Calculated properties

Q: What does r2SCAN meta-GGA give for vanadium ruthenium silicide (V12RuSi3) (Pmmm)?
A: The nearest-neighbour V–V distance is 2.27 Å, the nearest-neighbour V–Si distance is 2.60 Å and the nearest-neighbour V–Ru distance is 2.61 Å.